Simulation summary

r²SCAN predicts that a film with its surfaces parallel to the (0001) planes of AgAu8Zn6 (approximately 11 Å thick, indexed in the ordered unit cell, with Ni on the outermost Au sites) has a near-Fermi-level density of states (DOS, window half-width ≈ 0.2 eV) of 0.458 states/eV per atom.

HSE06 predicts that the V_{Br}[0] defect in Br6CsSbSr (space group P312) (27-atom simulation cell) has a theoretical largest energy gap near the Fermi level of 1.897 eV, a theoretical energy gap between occupied and unoccupied states of 1.897 eV, a net spin magnetization integrated over the cell of 1 Bohr magnetons and a maximum site-projected spin moment of 0.569 Bohr magnetons.

HSE06+D3(BJ) predicts that Se substituting for S (site 10 of 10) in Ta2W3S10 (space group P1) (1 in 20) has a near-Fermi-level density of states (DOS, window half-width ≈ 0.4 eV) of 0.224 states/eV per atom.

TPSS gives a neutral Pb-on-Fe antisite in LiFePb2O6 (space group R3) (40-atom cell) a near-Fermi-level density of states (DOS, window half-width ≈ 0.4 eV) of 0.223 states/eV per atom, an electron spin polarization in an energy window around E_F of -54.93 %, a net spin magnetization integrated over the cell of 3.307 Bohr magnetons and a maximum site-projected spin moment of 1.220 Bohr magnetons.

rVV10 gives Br4Sb4Se3Te (space group P3m1) a compression modulus of 27 GPa.

r²SCAN+D4 predicts that Bi substituting for Si in InSiTe3 (space group P-31m) (16.7% Bi) (remark: doubtful) has a net spin magnetization integrated over the cell of 0.500 Bohr magnetons and a maximum site-projected spin moment of 0.097 Bohr magnetons.

mTASK gives a nanosheet of Cl3In an electron affinity χ of 3.05 eV.

LDA predicts that a (001)-oriented surface of As2Cd (space group P41212) (5.1-Å-thick slab) has an electron affinity χ of 3.78 eV.